Calculated properties

non-polar orthorhombic (Pbcn) HfO2 with Y on 3.12% of the cation sites and V on 3.12% of the cation sites, stress-free, one quasi-random Hf30YVO64 cell
functional: LDA
remark: not checked against measurements
energy relative to the polar Pca21 phase: 105.2 meV per formula unit

Mo(NH3)I3 adsorbed on the Mo/N-terminated (001) surface of β-Mo2N
functional: rev-vdW-DF2
remark: close to its periodic image, so may depend on the cell's size; some starts fell apart, so it may be short-lived
shortest bond from adsorbate Mo to surface Mo: 2.21 Å
shortest bond from adsorbate I to surface Mo: 2.87 Å
longest Mo-I bond length within the adsorbate: 2.92 Å
Mo-N bond length within the adsorbate: 2.23 Å
N-H bond length within the adsorbate: 1.03 Å

CuAl2 (I4/mcm, #140), vacancy-mediated Sc diffusion, on Al's site, paired with a vacancy of Al
functional: PBEsol on r2SCAN geometries
remark: not checked against measurements; an upper bound; activation energies built on it missed their lab check
migration barrier (within the (110) plane): 1.69 eV
upper bound on the migration barrier (in all three dimensions): 2.42 eV
top of the highest hop in which the guest moves (above the lowest guest-vacancy pair): 1.46 eV

amorphous Ga-Zn oxide (Ga:Zn = 2:1), O atom (bonded to 3 Ga; 3.61 Å from the defect) at an O vacancy with two H 3.4 and 5.8 Å away (charge +2; as one H on metal and a hydroxyl; the missing O was bonded to 2 Ga and 1 Zn; the metals nearest to the vacant site are Ga at 1.7 Å, Ga at 2.0 Å, Zn at 2.2 Å, Ga at 3.3 Å and Zn at 3.4 Å)
functional: r2SCAN
remark: not checked against measurements; a learned potential made the glass; includes a lasting rearrangement of the glass; without the cell's charged background, about 0.2 eV higher per unit of positive charge; with the core hole its sign may differ
initial-state O 1s binding-energy shift (relative to its element's mean in the defect-free film): 0.10 eV
initial-state O 1s binding-energy shift (relative to the same atom without the defect): 0.22 eV

wurtzite Zn0.67Mg0.33O with Be on 4.17% of the cation sites, stress-free, one quasi-random Zn30Mg16Be2O48 cell, single domain
functional: r2SCAN+rVV10
remark: this method missed its lab check
piezoelectric constant d33: 14.4 pm/V
piezoelectric constant d31: -6.7 pm/V
piezoelectric constant d15: -10.6 pm/V
piezoelectric constant d33,f of a clamped film (along c): 7.14 pm/V

reaction Mo(CH2CHCH2)Cp(CO)2* + O* → Mo(CH2CHCH2)(CO)2* + cyclo[CH(O)CHCHCHCH]* on Mo(321)
functional: harmonic transition-state theory on r2SCAN+rVV10//rev-vdW-DF2
remark: the same calculation in rev-vdW-DF2 missed its lab check on barriers; an adsorbate's ring lies on the surface, and has nearly left its metal; the barrier may be far too high, as the path may not begin at the reactant's lowest pose; only an estimate, as no saddle converged
log10 of the forward rate constant in s⁻¹ (200 °C, per site at unit coverages): -15.3
log10 of the forward rate constant in s⁻¹ (300 °C, per site at unit coverages): -10.4
log10 of the forward rate constant in s⁻¹ (400 °C, per site at unit coverages): -6.9

monoclinic ZrO2, Si_Zr-Y_Zr complex, charge -1, atom: Si with 4 O at 1.64 to 1.70 Å, part of the defect
functional: r2SCAN ΔSCF
remark: such values missed their lab check; the frozen core may make Si's shifts 10 to 20% too large
core-level Si 2p binding-energy shift (relative to Si on Zr's site at charge 0): -0.31 eV
initial-state part of the Si 2p shift (relative to Si on Zr's site at charge 0): -0.37 eV
final-state (screening) part of the Si 2p shift (relative to Si on Zr's site at charge 0): 0.06 eV

single lead atom on the (100) face of aluminum
functional: transition-state theory on r2SCAN+rVV10
remark: this method missed its lab check on barriers
rate per path of hopping in the easiest direction (25 °C): 940 s⁻¹
rate per path of hopping in the easiest direction (100 °C): 66000 s⁻¹
rate per path of hopping in the easiest direction (250 °C): 8.3e+06 s⁻¹
rate per path of hopping in the easiest direction (400 °C): 1.2e+08 s⁻¹

zinc blende GaAs (F-43m, #216), O_As-Si_Ga complex, charge +1, spin 1/2, about C1 symmetry, nucleus: Ga with 4 As at 2.45 to 2.47 Å, 4.09 Å from the atom with the most spin
functional: DD-PBE0 on HSE06 geometries
remark: this charge is never the stable one; the isotropic part lacks core polarization
isotropic ⁶⁹Ga hyperfine coupling a: 105 MHz
axial ⁶⁹Ga hyperfine coupling b (A∥ = a + 2b): 4.42 MHz

NbAl3 (I4/mmm, #139), D022 structure, in uniaxial strain normal to (110), lateral lattice held
functional: r2SCAN
remark: not checked against measurements
ideal strength in uniaxial strain (first peak of the true stress): 28.3 GPa
engineering tensile strain at the peak stress: 21 %
ratio of the ideal strength to the longitudinal modulus: 0.085

amorphous oxide of In and Ga in the atomic ratio 1:1, In atom (bonded to 5 O; to 6 O without the defect; 4.00 Å from the defect) at an O vacancy (charge +2; the missing O was bonded to 2 In and 2 Ga; nearest metals Ga at 2.0 Å, Ga at 2.1 Å, In at 2.4 Å, In at 2.5 Å and Ga at 3.2 Å)
functional: r2SCAN
remark: not checked against measurements; a learned potential made the glass; without the cell's charged background, about 0.2 eV higher per unit of positive charge; with the core hole its sign may differ
initial-state In 1s binding-energy shift (relative to its element's mean in the defect-free film): 0.42 eV
initial-state In 1s binding-energy shift (relative to the same atom without the defect): 0.21 eV

non-crystalline In–Ga–Zn oxide with [In]:[Ga]:[Zn] = 1:3:2, Ga atom (with a share of the trapped electrons; neighbours O at 1.90, 1.91 and 1.96 Å; nearest metal Zn at 2.43 Å; 1.75 Å from the defect) at an O vacancy with one H 3.9 Å away (charge -1; as H on metal; the missing O was bonded to 2 Ga and 1 Zn; the metals nearest to the vacant site are Zn at 1.2 Å, Ga at 1.8 Å, Ga at 2.2 Å, Zn at 3.1 Å and Zn at 3.6 Å)
functional: HSE06 ΔSCF on r2SCAN geometries
remark: not checked against measurements; a learned potential made the glass; metals trap two of the electrons, and in HSE06 such forms are almost never as stable as charge +1; includes a lasting rearrangement of the glass; without the cell's charged background, about 0.2 eV higher per unit of positive charge
core-level Ga 2p binding-energy shift (relative to its element's mean in the defect-free film): -0.51 eV

substitutional Mg on an Hf site near the amorphous HfO2/amorphous InGaZn4O7 interface, 0.7 Å into the amorphous HfO2 from interface 1, at a site bonded to 5 O
functional: TASK
remark: one site in one model; involves a charge at which the stack's own anions bond to each other; not converged with the cell's size; the same calculation in HSE06 missed its lab check
effective correlation energy U (charge +1): -0.43 eV
effective correlation energy U (charge -1): -0.14 eV

NbB2 (P6/mmm, #191), Si_i migration
functional: HSE06 on r2SCAN geometries
remark: not checked against measurements; a hybrid on so coarse a k-mesh is unreliable in a metal
migration barrier (within the (001) plane): 3.61 eV

a single H adatom on monolayer 1T-HfSe2
functional: transition-state theory on PBEsol with r2SCAN+rVV10's prefactor
remark: the same calculation in r2SCAN+rVV10 missed its lab check on barriers; only a scale, as the barrier is under 3 kT
rate per path of hopping in the easiest direction (400 °C): 1.8e+12 s⁻¹

aqueous-phase Si–N bond cleavage of Si(OSiH3)(NH2)2–NHSiH3 (silicon oxynitride cluster) by F⁻ in the presence of NH4⁺, 3 further explicit waters, etchant at 1 mol/L, its parts already together, associative path
functional: ωB97M-V/SMD//B3LYP-D4
remark: this method missed its lab check; the change with temperature is unreliable; probably overstates the barrier, as another protonated group would leave first; ωB97M-V's Si-N barriers are far below those from measured etch rates
Gibbs energy barrier at 80 °C (largest rise from the reactants or any minimum reached first, even off the path): 57.6 kJ/mol
log10 of the Eyring rate per bond in s⁻¹ (80 °C, 1 mol/L of preassociated etchant): 4.4

Sn-doped Σ5 (001) twist grain boundary of fcc Ir, substituting for Ir, 1.35 solute atoms per nm²
functional: r2SCAN
shortest Sn-Ir distance: 2.80 Å
Bader charge of the Sn solute: 1.11 e
expansion normal to the boundary, relative to the clean one: 0.05 Å

adsorbed H atom on the Si-terminated TaSi2(10-12) surface precovered with 7.9 CH3O/nm², 1.53 nm² cell
functional: optB88-vdW//rev-vdW-DF2
remark: the same calculation in rev-vdW-DF2 missed its lab check on clean surfaces; the surface itself rearranges; the layer rearranges into a lower form than its reference; the layer has a lower arrangement that the search missed; the search may have missed a lower arrangement of the layer; may include a further rebuilding of the surface
formation energy (against H2(g)): -0.32 eV
change in adsorption energy from the clean surface (positive if weaker): 0.01 eV

single Sr atom on free-standing ML 1H-MoTe2 with one empty Te column
functional: rev-vdW-DF2 on r2SCAN+rVV10 geometries
remark: the same calculation in r2SCAN+rVV10 missed its lab check
binding energy (at its deepest site, against the free atom, positive if bound): 3.34 eV
energy relative to the free atom (at the transition state for passing through): -1.12 eV
energy relative to an adatom on the pristine sheet (at its deepest site): -2.41 eV
energy relative to an adatom on the pristine sheet (at the transition state for passing through): -0.19 eV

atomic N adsorbed on TiN(111), with a full layer of F in the places of the next N, coverage 1.08 per nm²
functional: RPBE
remark: an idealized termination; a bond of the surface opens
shortest bond from adsorbate N to surface Ti: 1.76 Å

O-dosed clean Ru(0001), 15.9 O atoms/nm², one impact of a neutral 25 eV Ar atom, incident along the normal, on a line that passes 0.79 Å from O 1.2 Å above the top and 0.77 Å from Ru at the top, slab at 0 K
functional: r2SCAN molecular dynamics
remark: not checked against measurements; one trajectory, not a mean
number of the slab's bonds left broken: 0.00

Ti2N (P4_2/mnm, #136), V_Ti–S complex, S next to 5 Ti and 4 N
functional: r2SCAN
Bader charge of S: -1.29 e
Bader volume of S: 18.8 Å³

reaction Hf(NH)Br* + H* → Hf(NH)* + HBr* on the Hf/N-terminated HfN(100) surface
functional: harmonic transition-state theory on RPBE//rev-vdW-DF2
remark: freeing the products takes more than this barrier; probably too high; only an estimate, as no saddle converged; a reactant or product has no intact minimum
log10 of the forward rate constant in s⁻¹ (200 °C, per site at unit coverages): -21.0
log10 of the forward rate constant in s⁻¹ (300 °C, per site at unit coverages): -14.7
log10 of the forward rate constant in s⁻¹ (400 °C, per site at unit coverages): -10.3

clean GaP(110), reaction Zn (adatom) + Ga (top layer) → Zn (top layer) + Ga (adatom) (an adatom's exchange into the top layer), 1.25 nm² cell
functional: rev-vdW-DF2//r2SCAN+rVV10
remark: not checked against measurements
reverse barrier: 1.35 eV

slab of GaN(0001) passivated with NH2 on ¾ of its uppermost Ga atoms and NH3 on the remaining ¼, at an added HCl coverage of 3.8 per nm², 1.05 nm² cell
functional: r2SCAN+rVV10
remark: a rebuilt layer, which a real surface needn't reach; the polar slab has an unscreened field
mean Bader charge before the modification (lifted surface N bonded to 1 H of the added atoms): -1.30 e
mean Bader charge after the modification (lifted surface N bonded to 1 H of the added atoms): -1.21 e

hydroxylated α-Al2O3(0001) (15.3 bridging OH/nm²), C atom (bonded to 3 H and O; one of 3 alike) of intact adsorbed Al(OMe)3, coverage 0.73 per nm²
functional: r2SCAN+rVV10
shortest bond length C-H: 1.09 Å
longest bond length C-H: 1.10 Å
bond length C-O: 1.41 Å
height above the adsorbate-free surface's top heavy atom: 3.5 Å

interstitial O near the interface of amorphous HfO2 on amorphous In2O3, 0.0 Å into the amorphous HfO2 from interface 1, bonded to 1 Hf + 2 O at charge +2, bonded to 2 Hf + 1 In at charge -2
functional: TASK
remark: one site in one model; a metastable level in HSE06; not converged with the cell's size; the same calculation in HSE06 missed its lab check
transition level above valence band of amorphous In2O3 (0/-1): 1.34 eV
transition level above valence band of amorphous In2O3 (-1/-2): 0.72 eV

O monovacancy close to the am-Al2O3/beta-Ga2O3(-201) heterointerface, 1.0 Å into the amorphous Al2O3 from interface 2
functional: r2SCAN
remark: one site in one model; shallow levels aren't counted; a lower structure may be missing
stable charge across the gap of β-Ga2O3: 2 e

non-crystalline In–Ga–Zn oxide with [In]:[Ga]:[Zn] = 3:1:2, In atom (bonded to 6 O; 2.73 Å from the defect) at interstitial H (charge +1; as a hydroxyl; nearest metals In at 2.5 Å, Ga at 2.5 Å, In at 2.6 Å, In at 2.7 Å and Zn at 2.8 Å)
functional: r2SCAN
remark: not checked against measurements; a learned potential made the glass; without the cell's charged background, about 0.2 eV higher per unit of positive charge; with the core hole its sign may differ
initial-state In 1s binding-energy shift (relative to its element's mean in the defect-free film): -0.30 eV
initial-state In 1s binding-energy shift (relative to the same atom without the defect): -0.08 eV

gaseous Ta(vinyl)Cl4, name: tetrachloro(vinyl)tantalum
functional: binary-encounter-Bethe (BEB) theory on G0W0 levels//ωB97X-D3(BJ)
remark: not checked against measurements
peak total electron-impact ionization cross section: 23.3 Å²
electron energy at the peak of the ionization cross section: 69 eV

α-cristobalite SiO2 cut along the (101) plane and hydroxylated to 4.9 Q³ Si–OH groups per nm², etch step (*O)SiF3 + HF(g) + MeOH(g) → *OH + CH3OH(g) + SiF4(g) (HF breaking the last Si-O back bond, with MeOH as the proton's relay; once the site has reacted with 2 HF), 1.63 nm² cell
functional: rev-vdW-DF2//r2SCAN+rVV10
remark: r2SCAN+rVV10 missed its lab check on barriers; the saddle may be that of another motion
activation barrier (from the adsorbed state): 0.62 eV
transition-state energy (relative to the separated reactants): -0.63 eV
reverse barrier (from the adsorbed products): 0.56 eV
overall barrier (largest rise from any state to a later one, desorption included): 1.14 eV

non-crystalline In–Ga–Zn oxide with [In]:[Ga]:[Zn] = 2:1:2, O atom (neighbours Zn at 1.99 Å (which has 5 O), In at 2.18 Å (5 O), In at 2.24 Å (5 O), In at 2.26 Å (6 O)), defect-free, quenched sample 6, 1 eV broadening, energy scale calibrated to ZnO's measured peak
functional: LAK with a full core hole on r2SCAN geometries
remark: not checked against measurements; a learned potential made the glass
peak cross-section of the O K-edge absorption (1st of 4 peaks): 1.07 Mb
peak cross-section of the O K-edge absorption (2nd of 4 peaks): 0.66 Mb
peak cross-section of the O K-edge absorption (3rd of 4 peaks): 0.38 Mb
peak cross-section of the O K-edge absorption (4th of 4 peaks): 0.38 Mb